Computed values

rubidium lithium zinc oxide (RbLiZnO₂) (space group C2/m, monoclinic)
functional: DFT-HSE06
volume: 13.8 Å³/atom

ordered Hf₀.₆Zr₀.₂Ti₀.₂N (space group R3m, rhombohedral), C dopant on a N site (C_N) (site 2 of 5), substituted fraction x = 1/20
functional: DFT-PBEsol
density of states within about 0.4 eV of the Fermi level: 0.318 states/eV per atom

TaCs₂Br₂Cl₂I₂ (space group Fmmm, orthorhombic)
functional: r2SCAN+SOC
volume: 37.7 Å³/atom

ordered PbSi₀.₅Ge₀.₅O₃ (space group Fm3̄m, cubic)
functional: vdW-DF3-opt2
volume: 10.9 Å³/atom

SiO2 (space group R-3), Ge substituting for Si, 1 in 12
functional: DFT-HSE06
theoretical widest gap near the Fermi level: 7.209 eV
theoretical gap between filled and empty levels: 7.209 eV
measured: undoped SiO2 (amorphous, fused silica): band gap 8.9 eV

MoNb₅Ta₂AsP₇ (space group Cm, monoclinic), two dopants in close proximity
functional: SevenNet-0 (machine-learned potential)
interaction energy of the pair (negative for attraction): 0.013 eV

SrKBrI₂ (space group Cmcm, orthorhombic)
functional: DFT-PBEsol
energy of formation: -1.91 eV/atom

manganese zirconium germanide (Mn₂ZrGe₂), (100) film, roughly 8 angstroms thick, using the ordered phase's crystallographic axes, outermost manganese atoms replaced by nickel
functional: DFT-HSE06
theoretical band gap: 0.00 eV

Ta-Ni compound Ta₂Ni₃ (space group P4/nmm, tetragonal)
functional: optPBE-vdW
density of states within about 0.2 eV of the Fermi level: 0.505 states/eV per atom

elpasolite NaCs₂SbCl₆, neutral Sb vacancy (V_Sb), 40 atoms per supercell, pure elements as reference
functional: DFT-HSE06
defect formation energy: 5.10 eV

ordered In₁.₅Ga₀.₅Te₅ (space group Cm, monoclinic)
functional: HSE06+D3
energy of mixing from Ga2Te5 and In2Te5 in the Cmc21 structure: 2.620 meV/atom

Ti2NbMo3 (space group Amm2), (010) surface, 8.7 Å film
functional: PET-OMat-S (machine-learned potential)
surface energy: 2.22 J/m2

molybdenum palladium selenide (MoPdSe₄) (space group P2₁/c, monoclinic)
functional: DFT-HSE06
remark: doubtful: a missing or small moment may come from starting with too little spin, or none
volume: 19.2 Å³/atom

cadmium tin telluride (CdSn₄Te₅) (space group I4/mmm, tetragonal), (001) slab, 15.5 Å thin film
functional: DFT-HSE06
remark: doubtful
work function: 4.46 eV

Zr-Pt-Ni-Pd compound ZrPtNi₂Pd₂ (space group Imm2, orthorhombic)
functional: SevenNet-l3i5 (machine-learned potential)
remark: doubtful: the cell and its end members may not have kept one structure
energy of mixing from ZrPtNi4 and ZrPtPd4 in the F-43m structure: 9.613 meV/atom

lead hexafluorozirconate, (110) film, t ≈ 9 Å, outermost F atoms replaced with Br
functional: DFT-PBEsol
ionization energy: 7.14 eV

Ag-Cu-Al compound Ag₂Cu₃Al₂ (space group P3m1, trigonal)
functional: DFT-HSE06
bulk modulus: 104 GPa

Rb2ZrCl2I4 (space group C2/m), (001) surface, 6.4 Å film
functional: DFT-HSE06
surface energy: 0.01 J/m2

Mg-La-Ag compound Mg₂LaAg (space group F4̄3m, cubic), Sr dopant on a La site (Sr_La), substituted fraction x = 1/8
functional: DFT-r2SCAN
density of states within about 0.4 eV of the Fermi level: 0.606 states/eV per atom

Cs2PdS2 (space group Cmc21), Pt substituting for Pd, 25% Pt
functional: DD-PBE0
theoretical widest gap near the Fermi level: 2.347 eV
theoretical gap between filled and empty levels: 2.347 eV

tantalum iridium silicide (TaIrSi) (space group Pnma, orthorhombic), (110) slab, 8.1 Å thin film
functional: v2-sregTM
theoretical band gap: 0.00 eV

Sr2Nb2O7 (space group C2/m), neutral O vacancy (2-fold site), 33-atom cell, from the pure elements
functional: r2SCAN+D3(BJ)
defect formation energy: 5.88 eV

silver copper aluminum sulfide (AgCuAl₂S₄) (space group I4̄2m, tetragonal), (100) slab, 13.3 Å thin film
functional: sX-LDA
electron affinity: 5.27 eV

alpha-yttrium dicarbide, Nb dopant on an Y site (Nb_Y), substituted fraction x = 1/8
functional: r2SCAN+D3(BJ)
substitution energy: 2.76 eV